oxygen vacancy with incorporated nitrogen near the interface between amorphous HfO₂ and the amorphous In₂O₃ beneath it, 1.0 Å into the amorphous HfO2 from interface 1; HSE (remark: one site in one model; shallow levels aren't counted; includes a wider rearrangement of the stack); stable charge state q at EF = EV (amorphous In₂O₃) 4 e; q(EF = E_CBM), a-In₂O₃ -1 e